Cs3Sc3Ti2S10 (space group No. 8) by rev-vdW-DF2 -> total magnetic moment per atom 0.00 μ_B/atom
Fe2OsO6 (space group No. 136) by r2SCAN+U -> ΔEf -1.47 eV per atom
Rh2FeAl (space group No. 123) by r²SCAN -> largest site-resolved magnetic moment 3.40 μ_B, magnetic polarization J 0.00 T, Fermi-level spin polarization magnitude 0.00 %, E(lowest non-FM order) − E(FM) -47 meV per magnetic atom
RbKAg4Te3 (space group No. 12) by r2SCAN+rVV10 -> rigidity modulus 8.3 GPa, elastic modulus 22.8 GPa
Ag3Ni2O6 (space group No. 193) by r²SCAN -> largest site-resolved magnetic moment 0.11 μ_B, magnetic polarization J 0.09 T, Fermi-level spin polarization magnitude 96 %, E(lowest non-FM order) − E(FM) 18 meV per magnetic atom
Rb3SeS2 (space group No. 150) by r2SCAN+rVV10 -> incompressibility 19 GPa
TbInZrS5 (space group No. 14) by r2SCAN+rVV10 (remark: 4f levels left out) -> theoretical direct gap Eg^dir 1.27 eV
ZnGaAsPo (space group P3m1) by r²SCAN -> density ρ 6.46 g cm⁻³, E_hull (compound itself excluded from the hull) 90 meV per atom, cohesive energy per atom 2.63 eV per atom, density of states at the Fermi energy 0.02 per eV per atom
TaCoAs2 (space group No. 62) by GGA-PBEsol -> total magnetic moment per atom 0.00 μ_B/atom
Li5Fe3O8 (space group No. 12) by r2SCAN+U -> total magnetic moment per atom 0.00 μ_B/atom
CaZr5C3 (space group No. 13) by r²SCAN -> mean atomic volume 18.7 A^3/atom
Ag4CdFe2SnO8 (space group No. 12) by HSE -> mean atomic volume 13.7 A^3/atom
Ti2Nb3C (space group No. 5) by r²SCAN -> mean atomic volume 15.6 A^3/atom
Cu2AgP2 (space group No. 166) by r2SCAN+rVV10 -> density ρ 6.24 g cm⁻³, E_hull (compound itself excluded from the hull) 203 meV per atom, cohesive energy per atom 3.62 eV per atom, density of states at the Fermi energy 0.57 per eV per atom
GeSb2Po2Te2 (space group No. 166) by r2SCAN+rVV10 -> total magnetic moment per atom 0.00 μ_B/atom
Cu8Si (space group No. 225), along: 1 0 0 by r²SCAN -> ideal strength in ⟨100⟩ tension 21.1 GPa, critical strain at the ideal tensile strength 24 %
Sr2LaCo3O8 (space group Pbcm) by r2SCAN+U -> mean atomic volume 12.5 A^3/atom
AuInMoS4 (space group No. 3) by r2SCAN+rVV10 -> ΔEf -0.62 eV per atom
Ti2RhCu2Ge2Si2 (space group Pmmn) by r²SCAN -> ΔEf -0.41 eV per atom
Sc3AlTe6 (space group No. 8), spin-unpolarized by r2SCAN+rVV10 -> theoretical direct gap Eg^dir 0.76 eV
FeCoRu2As8 (space group No. 10) by r²SCAN -> density ρ 7.88 g cm⁻³, E_hull (compound itself excluded from the hull) 10 meV per atom, cohesive energy per atom 4.07 eV per atom, density of states at the Fermi energy 0.06 per eV per atom
AlB (space group No. 166) by r²SCAN -> total magnetic moment per atom 0.00 μ_B/atom
GaNbO3 (space group P-1) by r²SCAN -> theoretical direct gap Eg^dir 0.42 eV
W3S7 (space group No. 5) by r2SCAN+rVV10 -> density ρ 6.58 g cm⁻³, E_hull (compound itself excluded from the hull) 16 meV per atom, cohesive energy per atom 5.48 eV per atom